DFT results

bare MgO(100), N atom (bonded to 2 C and Sn, and to Mg of the surface; one of 3 alike) of intact adsorbed Sn(NMe2)4, coverage 0.71 per nm²; HSE06 ΔSCF on r2SCAN+rVV10 geometries (remark: its lab check passed, but had no case like this); N 1s binding energy (referenced to the vacuum level of the adsorbate-free surface, calibrated to one measured line) 402.82 eV
NiSi2, open ledge with line direction [11-2] on the (111)-oriented surface, CaF2 structure, single-trilayer step on unreconstructed (597) vicinal, complete Si/Ni/Si terraces of width 13.3 Å, next-to-lowest-energy PBEsol edge termination at the center of the chemical potential window, 5-coordinate Si as its least coordinated site, 1 additional Si per edge repeat compared with bulk plus terraces; r2SCAN+rVV10 on rescaled PBEsol geometries (remark: this method missed its lab check); step-edge formation energy per repeat (Δμ at the centre of the window between the elemental limits) 1259 meV; step formation energy β per unit length (chemical potentials halfway between the elemental limits) 191.2 meV/Å; E_step per period (Ni-rich, μ_Ni = μ of pure Ni) 1531 meV; E_step per period (Si-rich, μ_Si = μ of pure Si) 988 meV
reaction Ru(CH2CHCHCH2)(PhEt)(g) + 4 HCHO(g) → Ru(s) + 6 C2H2(g) + 4 CO(g) + 6 H2(g), PhEt: ethylbenzene; optB88-vdW//rev-vdW-DF2 (remark: this method missed its lab check, putting depositions too far uphill); ΔE_elec of reaction 15.02 eV; Gibbs reaction energy at 200 °C, all gases at 1 bar each 5.70 eV; Gibbs reaction energy at 300 °C, all gases at 1 bar each 4.10 eV; Gibbs reaction energy at 400 °C, all gases at 1 bar each 2.48 eV
hydroxylated monoclinic ZrO2(-111) surface (4.5 bridging OH/nm²), W atom (bonded to 6 C) of intact adsorbed W(CO)6, 0.75 nm⁻² coverage; r2SCAN ΔSCF on r2SCAN+rVV10 geometries (remark: its lab check passed, but had no case like this; its calibration, in a metal, may not carry over; less sure for a transition metal in a compound); W 4f7/2 binding energy (referenced to the vacuum level of the adsorbate-free surface, calibrated to one measured line) 37.48 eV
MoN [Pnma, No. 62], F(i) migration, highest-lying saddle-point configuration for fluorine migration in the [010] direction, with 2 Mo and 2 N beside the migrating atom; r2SCAN meta-GGA; q_Bader(F) -0.73 e; QTAIM atomic basin volume of F 7.3 Å3
amorphous oxide with a metal composition of In:Ga:Zn = 3:1:2, O atom (bonded to 1 In, 1 Ga and 2 Zn; 3.71 Å from the defect) at interstitial H (charge -1; as a hydroxyl; nearest metals Ga at 2.4 Å, Ga at 2.5 Å, In at 2.6 Å, In at 2.7 Å and Zn at 3.2 Å); HSE06 on r2SCAN geometries (remark: such values missed their lab check; a learned potential made the glass; it may ionize in a larger cell; metals trap two of the electrons, and in HSE06 such forms are almost never as stable as charge +1); nuclear quadrupole coupling constant C_Q of ¹⁷O -2.25 MHz
ZB GaAs, nitrogen interstitial, charge 0, C2v symmetry, local vibrational mode: the highest of 3, mainly a stretch of As-N; RPBE at r2SCAN's lattice; harmonic frequency calculated in the 64-atom host supercell with one k-point 738 cm-1
Ru at the Σ7 (111) twist grain boundary in fcc Cu, substituting for Cu, 2.58 solute atoms per nm²; r2SCAN + Landauer transport (remark: this method missed its lab check on pure metals' clean boundaries; the solute hardly binds there; the solute's site lies off the boundary plane; the solute changed the boundary's structure; may not be converged); additional specific resistance due to the solute 0.448 fΩ m²; area-specific resistance 0.552 fΩ m²; ⟨R⟩, average electron reflection probability 38.1 %; conductance per area from the Landauer formula 0.6903 ×10¹⁵ S/m²
amorphous oxide with a metal composition of In:Ga:Zn = 1:1:2, In atom (bonded to 5 O; to 6 O without the defect; 3.17 Å from the defect) at interstitial H (charge -1; as H on metal; nearest metals Ga at 1.7 Å, Zn at 2.2 Å, In at 2.2 Å, Zn at 2.8 Å and In at 3.1 Å); r2SCAN meta-GGA (remark: such values missed their lab check, which had only other elements; a learned potential made the glass; usually not the lowest form at this charge); ¹¹⁵In C_Q -311 MHz; η_Q 0.68
the reaction Ir(CH2CHCH2)3* → Ir(CH2CHCH2)2* + CH2CHCH2* on Ir(211) precovered with 7.7 O per nm², 1.82 nm² cell; r2SCAN+rVV10//rev-vdW-DF2 (remark: the same calculation in rev-vdW-DF2 missed its lab check on clean surfaces' barriers); transition-state energy relative to the adsorbed reactant 0.45 eV; TS energy vs. gas-phase reactant -2.18 eV
amorphous In-Ga oxide (In:Ga = 1:2), O atom (neighbours Ga at 1.86 Å (which has 4 O), In at 2.09 Å (5 O), Ga at 2.12 Å (5 O), In at 2.26 Å (6 O)), defect-free, quenched sample 4, 1 eV broadening, energy scale calibrated to ZnO's measured peak; r2SCAN with half a core hole (remark: not checked against measurements; a learned potential made the glass); peak absorption cross section at the oxygen K edge (1st peak out of 4) 1.02 Mb; O K-edge absorption cross section at the 2nd of 4 peaks 1.05 Mb; photoabsorption cross-section σ at the 3rd of 4 O K-edge peaks 0.46 Mb; O K-edge NEXAFS peak height (absolute cross section, 4th of 4 peaks) 0.43 Mb
α-quartz SiO2, tin incorporated on the silicon sublattice next to aluminum incorporated on the silicon sublattice, charge +1, spin 1, about C1 symmetry, nucleus: O with 1 Si at 1.61 Å and 1 Al at 1.67 Å, 2.83 Å from the atom with the most spin; HSE06 hybrid DFT (remark: HSE06, which gave the structure, may spread the hole too far); isotropic part of the ¹⁷O hyperfine tensor -3.48 MHz; electron–nuclear dipolar coupling constant T for ¹⁷O (A∥ = A_iso + 2T) -7.23 MHz; ¹⁷O quadrupole coupling constant -3.11 MHz; quadrupolar asymmetry parameter η_Q 0.85; Voronoi atomic spin population ρ 0.105 electrons; s-projected spin magnetization within the atom's PAW sphere 0.002 electrons
Al2O3 on Al0.25Ga0.75N(0001), Ga atom (bonded to 3 N at 1.99 to 2.12 Å and 1 Al at 2.76 Å; 1.8 Å from the defect's centre; 3.3 Å into the Al0.25Ga0.75N from the interface at the Ga face (0001) of Al0.25Ga0.75N) at an N vacancy (charge -1; 4.0 Å into the Al0.25Ga0.75N from the interface at the Ga face (0001) of Al0.25Ga0.75N) in a stack; PBEsol ΔSCF on HSE06 geometries (remark: atoms' shifts narrowly missed their lab check; one small model of the interface; the glass has partly ordered); Ga 2p binding energy minus its average over interior sites of the Al0.25Ga0.75N without the defect -0.95 eV; initial-state component of the Ga 2p binding-energy shift, referenced to the average peak position inside the pristine Al0.25Ga0.75N -0.45 eV; total Ga 2p BE shift minus its initial-state part (ref. mean line inside defect-free Al0.25Ga0.75N) -0.50 eV
alpha-Al2O3 [R-3c, No. 167], yttrium incorporated on the aluminum sublattice next to germanium incorporated on the aluminum sublattice, charge 0, spin 1/2, about C3 symmetry, nucleus: Al with 6 O at 1.84 to 1.99 Å, 3.49 Å from the atom with the most spin, mean of 3 alike; r2SCAN on HSE06 geometries (remark: this charge is never the stable one; the isotropic part lacks core polarization); ²⁷Al isotropic hyperfine coupling constant 4.49 MHz; ²⁷Al dipolar hyperfine coupling b (A_∥ = a_iso + 2b) 0.73 MHz
gas-phase abstraction Co(Me-amd)2 + OH → Co(CH3NC(CH3)NCH2)(Me-amd) + H2O, Me-amd: N,N'-dimethylacetamidinate; ωB97X-D3(BJ); internuclear separation of the reacting C–H bond in the first reactant 1.10 Å; Mayer bond order (MBO) of the reactive C–H bond in the first reactant 0.96; Hirshfeld atomic charge on cobalt in reactant 1 0.37 e; Hirshfeld atomic charge of the carbon at the reaction centre in the first reactant -0.07 e
beta-Si3N4, bismuth incorporated on the silicon sublattice, charge -2, spin 1/2, about Cs symmetry, nucleus: Si with 4 N at 1.67 to 1.77 Å, 2.92 Å from the atom with the most spin, mean of 2 alike; r2SCAN on HSE06 geometries (remark: the isotropic part lacks core polarization); ²⁹Si isotropic hyperfine coupling constant -11.5 MHz; anisotropic HF interaction constant b for ²⁹Si (defined by A∥ = a + 2b) -0.71 MHz
amorphous oxide with a metal composition of In:Ga:Zn = 4:1:1, In atom (bonded to 5 O; to 4 O without the defect; 1.95 Å from the defect) at an O vacancy (charge +2; the missing O was bonded to 2 In and 1 Zn; nearest metals Zn at 1.9 Å, In at 1.9 Å, In at 2.3 Å, In at 3.1 Å and In at 3.2 Å); r2SCAN meta-GGA (remark: not checked against measurements; a learned potential made the glass; without the cell's charged background, about 0.2 eV higher per unit of positive charge; with the core hole its sign may differ); initial-state In 1s core-level binding energy shift relative to the In average in the defect-free film 0.05 eV; In 1s binding energy shift without final-state effects, relative to the same atom in the absence of the defect -0.28 eV
outward diffusive transport of nitrogen at the stepped (211)-oriented Rh surface, N_sub → N_ads at 1.4 atoms nm⁻², minimum-energy sites, subsurface site taken within the first 2.15 Å; RPBE on rescaled rev-vdW-DF2 geometries (remark: the same calculation in rev-vdW-DF2 missed its lab check); overall ΔE‡ (no ZPE correction) 0.20 eV
amorphous oxide with a metal composition of In:Ga:Zn = 1:1:4, O atom (bonded to 1 In, 1 Ga and 2 Zn; 3.58 Å from the defect) at an O vacancy (charge +2; the missing O was bonded to 1 Ga and 2 Zn; nearest metals Zn at 2.1 Å, Zn at 2.3 Å, Ga at 2.9 Å, Zn at 3.1 Å and Zn at 3.2 Å); HSE06 on r2SCAN geometries (remark: such values missed their lab check; a learned potential made the glass); nuclear quadrupole coupling constant C_Q of ¹⁷O 3.21 MHz
transition state for the gas-phase protolysis reaction Ta(NH2)Cl4 + NH3 → Ta(NH2)2Cl3 + HCl, on the singlet potential energy surface; ωB97X-D3(BJ); modulus of the imaginary frequency ω‡ 72 cm-1; net charge of the first reactant fragment from Hirshfeld population analysis 0.00 e
amorphous HfO2 bearing 6.7 fluorine atoms per square nanometer, surface F atom (bonded to Hf; accepting an H bond from N; 1.7 Å below the adsorbate-free surface's top heavy atom) beside intact adsorbed HNMe2, 0.84 nm⁻² coverage; r2SCAN+rVV10 (remark: one small patch, and a learned potential made the glass; the surface is metastable, as it has a lower form; a bond of the surface opens); F-Hf bond distance 1.96 Å; H···acceptor distance of the hydrogen bond accepted from N 2.08 Å
the reaction CH3CCC* → CH2CCC* + H* on Co/Si-terminated CoSi2(110); rev-vdW-DF2; transition-state C–H bond length for the bond being broken 1.66 Å; imaginary frequency of the transition state (magnitude, rigid slab) 837 cm-1; q_ads(TS), net Bader charge -1.59 e; ZPE correction to the forward barrier -0.14 eV
InSb:C (F-43m, N_C = 4.5×10²⁰ cm⁻³, 3.12% of Sb sites), without spin-orbit coupling, r2SCAN+rVV10 cell size and shape kept as before doping, periodically spaced neutral dopants; LAK on r2SCAN geometries (remark: not checked against measurements); Fermi energy measured down from the top of the valence band in the dopant-free host with as many holes and a uniform neutralizing background 0.198 eV
IrAl (CsCl prototype), Σ5 (310)[001] symmetric tilt GB, Sn on Al site, Al substitutional site, 2.0 Å off the boundary plane, 1 solute/0.85 nm²; r2SCAN meta-GGA (remark: not checked against measurements); solute binding energy relative to a substitutional site in bulk IrAl, negative if bound -1.52 eV
Fe [Im-3m, No. 229], under [110] uniaxial tensile stress; DFT (PBEsol) (remark: functionals differ widely for this metal); true stress at 1% elongation 2.89 GPa; true stress at 2.5% elongation 7.01 GPa; true stress at 5% elongation 13.1 GPa; true stress at 7.5% elongation 18.2 GPa; true stress at 10% elongation 23.2 GPa; true stress at 12.5% elongation 27.1 GPa
Ti [P63/mmc], open step along [1-100] on the (0001) surface, unreconstructed, one layer high, from the vicinal (11-27) surface with terraces 5.1 Å wide, mean of two alternating steps; DFT (PBEsol) (remark: such dipoles came out smaller than the few measured ones); step dipole moment per repeat unit (positive when it reduces the work function) 0.672 D
acid dissociation [Y(C6H6O7)(H2O)5]⁺ ⇌ [Y(C6H5O7)(H2O)5] + H⁺ in water, ligand, in any protonation state: citrate; r2SCAN-D4/SMD//B3LYP-D4 with 12 explicit outer waters (remark: the same calculation in ωB97M-V/SMD missed its lab check; the method's mean absolute error on like measurements is 2.6 log units); negative base-10 logarithm of the acid dissociation constant at 25 °C 3.8
exchange reaction MoO2Cl2(g) + In(CH3)3(g) → MoO2(CH3)Cl(g) + In(CH3)2Cl(g); ωB97X-D3(BJ); reaction entropy ΔS_r (298 K, 1 bar) -1.5 J/(mol K); ZPE correction to ΔH_rxn 2.3 kJ/mol
YAl3N4 [Cm], Ag on Al's site, an ordered alloy, on the 2a site with 4 N neighbours at a mean 1.96 Å; DD-RSH-CAM; luminescence band width at 300 K for capture of an electron by the defect with charge -1 0.50 eV
Si(111), with one OH on each top Si atom, after replacing 7.8 OH per nm² by F, removal of one surface atom as SiF4(g), 1.15 nm² cell; HSE06//r2SCAN+rVV10 (remark: not checked against measurements; an upper bound); removal energy at the easiest site found, with any ligands taken from the surface 4.84 eV
C54 TiSi2 (101) twin boundary with Al substituting for Ti, 1.24 solutes/nm², a < b < c setting; PBEsol + Landauer transport (remark: the same calculation in r2SCAN missed its lab check on pure metals' clean boundaries; may not be converged); additional specific resistance due to the solute 0.187 fΩ m²; area-specific resistance 1.16 fΩ m²; ⟨R⟩, average electron reflection probability 42.7 %; conductance per area from the Landauer formula 0.3686 ×10¹⁵ S/m²
the product complex of the gas-phase abstraction Ga(CH3)3 + O → Ga(CH2)(CH3)2 + OH, triplet; PBE0-D3(BJ)//ωB97X-D3(BJ) (remark: not checked against measurements); relative enthalpy ΔH at 298 K (isolated reactants taken as zero) -164.6 kJ/mol